Computed values

trigonal PtIr2Co3 (P3m1) / DFT (r2SCAN) / net magnetic moment 0.0 μB per atom
triclinic AlIn2Zn4Li3S10 (P1) / r2SCAN+rVV10 / net magnetic moment 0.0 μB per atom
orthorhombic TiAu2K2Te4 (C222) / r2SCAN+rVV10 / net magnetic moment 0.0 μB per atom
rhombohedral Sn2MgCaS4 (R-3m) / r2SCAN+rVV10 / net magnetic moment 0.0 μB per atom
rhombohedral Mo2Ba3O6N2 (R-3m) / DFT (r2SCAN) / net magnetic moment 0.0 μB per atom
hexagonal La3Ge5 (P-62c) / DFT (r2SCAN) / net magnetic moment 0.0 μB per atom
KZr3P2S2 (R-3m) / DFT (r2SCAN) / net magnetic moment 0.0 μB per atom
trigonal In4Sc2O9 (P-3c1) / DFT (r2SCAN) / net magnetic moment 0.0 μB per atom
orthorhombic ZnNi2Tb2 (Immm) / DFT (r2SCAN) (remark: 4f moments left out) / net magnetic moment 0.0 μB per atom
trigonal Ac2SiF2 (P-3m1) / r2SCAN+rVV10 / net magnetic moment 0.0 μB per atom
orthorhombic HfTl2O3 (Cmc2_1) / DFT (r2SCAN) / net magnetic moment 0.0 μB per atom
triclinic AlGa6Zn2Ni9 (P1) / DFT (r2SCAN) / net magnetic moment 0.0 μB per atom
Ti2CuAuSi2 (Immm) / DFT (r2SCAN) / net magnetic moment 0.0 μB per atom
orthorhombic V2AlO4 (Pmma) / DFT (r2SCAN) (remark: the magnetic order is undecided) / net magnetic moment 0.0 μB per atom
tetragonal Pt2Ca3 (P4/mbm) / DFT (r2SCAN) / net magnetic moment 0.0 μB per atom
orthorhombic MgRb2O2 (Ibam) / hybrid DFT (HSE06) / net magnetic moment 0.0 μB per atom